cation-codoped polar orthorhombic Hf0.5Zr0.5O2 containing Sc (3.12% of cation sites) and Ta (3.12% of cation sites), no applied stress, random alloy modelled by one Hf15Zr15ScTaO64 SQS, single-domain, axis convention: 1 the longest axis, 3 parallel to P on the fluorite-referenced branch by r²SCAN+rVV10 (remark: not checked against measurements) → elastic constant C44 93 GPa, elastic constant C55 94 GPa, elastic constant C66 134 GPa
polar orthorhombic (Pca21) ZrO2 with Gd on 6.25% of the cation sites, Si on 3.12% of the cation sites and compensating vacancies on 1.56% of the O sites, stress-free, one quasi-random Zr29Gd2SiO63 cell, single domain, axis 1 the long one and 3 along the polarization as counted from fluorite by PBEsol (remark: not checked against measurements) → elastic constant C44 63 GPa, elastic constant C55 59 GPa, elastic constant C66 96 GPa
Sc-substituted polar orthorhombic HfO2 with Sc on 6.25% of cation sites and 1.56% of the O sites vacant to compensate it, (001)-oriented film, ε = -2% (biaxial), one Hf30Sc2O63 special quasirandom structure, monodomain, x1 along the long cell axis, x3 along P referenced to fluorite by r2SCAN (remark: not checked against measurements) → elastic constant C44 94 GPa, elastic constant C55 98 GPa, elastic constant C66 142 GPa
polar o-phase of ZrO2 (Pca2₁), single-domain (101) epitaxial film at +3% in-plane biaxial strain, 1 ∥ long axis, 3 ∥ polarization defined relative to the fluorite phase by r2SCAN (remark: not checked against measurements) → elastic constant C44 68 GPa, elastic constant C55 -31 GPa, elastic constant C66 78 GPa